Computed values

1. (110) face of tungsten with a half monolayer of atomic oxygen adsorbed in threefold hollow positions (2×1 periodicity), reaction MoCl5 → MoCl4* + Cl* at a full inhibitor layer of (dimethylamino)trimethylsilane (bound by SiMe3(NMe2) → SiC3H9* + C2H6N*; 1.2 per nm²), less one molecule per cell,, lateral cell area 1.70 nm², under 10 Pa of gas: transition-state theory on r²SCAN+rVV10 (remark: not checked against measurements; from a constrained structure, not a true saddle; other bonds change too; the product can fall back, so it assumes a further step that takes 1 s; with estimated vibrations) log10 of the net rate per site in s⁻¹ at 250 °C, for this reaction in the absence of competing ones 3.7, log10 of the net rate per site in s⁻¹ at 400 °C, for this reaction in the absence of competing ones 3.0, log10 of the net rate per site in s⁻¹ at 550 °C, for this reaction in the absence of competing ones 2.5
2. clean Cu(111), reaction [C2H4S2]H* + Ru(EtCp)2 → [C2H4S2]Ru(EtCp)* + EtCpH (Ru(EtCp)2 = bis(ethylcyclopentadienyl)ruthenium) at a full inhibitor layer of 1,2-ethanedithiol (bound by ethanedithiol → C2H5S2* + ½ H2; 6.1 per nm²), less one molecule per cell,, lateral cell area 1.48 nm², under 10 Pa of gas: transition-state theory on optB88-vdW//r²SCAN+rVV10 (remark: not checked against measurements; a higher saddle may lie on the way; an unconfirmed saddle; the product can fall back, so it assumes a further step that takes 1 s; the reference layer relaxed to a lower form; with estimated vibrations) log10 of the net rate per site in s⁻¹ at 150 °C, for this reaction in the absence of competing ones -3.0, log10 of the net rate per site in s⁻¹ at 250 °C, for this reaction in the absence of competing ones -5.0, log10 of the net rate per site in s⁻¹ at 350 °C, for this reaction in the absence of competing ones -6.1
3. amorphous SiO2 with 4.1 OH per nm², reaction AlH3(NMe3) → AlH3* + NMe3 (AlH3(NMe3) = trihydrido(trimethylamine)aluminium), 1.45 nm² cell, gas at 10 Pa: transition-state theory on rev-vdW-DF2//r²SCAN+rVV10 (remark: this method missed its lab check on sticking probabilities; one patch of a glass that a learned potential made; the saddle may be that of another motion; the slab has a lower form) log10 of the net rate per site in s⁻¹ at 150 °C, for this reaction in the absence of competing ones 1.4, log10 of the net rate per site in s⁻¹ at 250 °C, for this reaction in the absence of competing ones 1.8, log10 of the net rate per site in s⁻¹ at 350 °C, for this reaction in the absence of competing ones 1.8, log10 of the net rate per site in s⁻¹ at 450 °C, for this reaction in the absence of competing ones 1.7
4. bare TiN(100), reaction [C5H7O2]* + Zr(NMe2)4 → NMe2* + [C5H7O2]Zr(NMe2)3* (Zr(NMe2)4 = tetrakis(dimethylamido)zirconium) at a full inhibitor layer of acetylacetone (enol) (bound by Hacac → C5H7O2* + ½ H2; 3.4 per nm²), less one molecule per cell,, 1.78 nm² cell, gas at 10 Pa: transition-state theory on r²SCAN+rVV10 (remark: not checked against measurements; from a constrained structure, not a true saddle; other bonds change too; the product can fall back, so it assumes a further step that takes 1 s; the top may be a constrained point on the way into the layer; with estimated vibrations) log10 of the net rate per site in s⁻¹ at 150 °C, for this reaction in the absence of competing ones -17.7, log10 of the net rate per site in s⁻¹ at 250 °C, for this reaction in the absence of competing ones -15.9
5. a-HfO₂ (6.7 OH/nm²), reaction O-H* + SiCl4 → O-SiCl3* + HCl, lateral cell area 1.19 nm², under 10 Pa of gas: transition-state theory on HSE06-D3(BJ)//r²SCAN+rVV10 (remark: r2SCAN+rVV10 missed its lab check on sticking probabilities; a lower path may exist; an adduct forms first, over the path's highest saddle; one patch of a glass that a learned potential made; the saddle may be that of another motion) log10 of the net rate per site in s⁻¹ at 150 °C, for this reaction in the absence of competing ones 2.8, log10 of the net rate per site in s⁻¹ at 250 °C, for this reaction in the absence of competing ones 2.4, log10 of the net rate per site in s⁻¹ at 350 °C, for this reaction in the absence of competing ones 2.1, log10 of the net rate per site in s⁻¹ at 450 °C, for this reaction in the absence of competing ones 2.0
6. clean Ru(0001), reaction [C5H14NSi]* + Hf(MeCp)2Me2 → Me* + [C5H14NSi]Hf(MeCp)2Me* (Hf(MeCp)2Me2 = dimethylbis(methylcyclopentadienyl)hafnium) at a full inhibitor layer of (dimethylamino)trimethylsilane (bound by SiMe3(NMe2) → SiC5H14N* + ½ H2; 1.9 per nm²), lateral cell area 1.57 nm², under 10 Pa of gas: transition-state theory on rev-vdW-DF2//r²SCAN+rVV10 (remark: not checked against measurements; from a constrained structure, not a true saddle; the product can fall back, so it assumes a further step that takes 1 s; the top may be a constrained point on the way into the layer; with estimated vibrations) log10 of the net rate per site in s⁻¹ at 150 °C, for this reaction in the absence of competing ones -15.4, log10 of the net rate per site in s⁻¹ at 250 °C, for this reaction in the absence of competing ones -15.3, log10 of the net rate per site in s⁻¹ at 350 °C, for this reaction in the absence of competing ones -15.2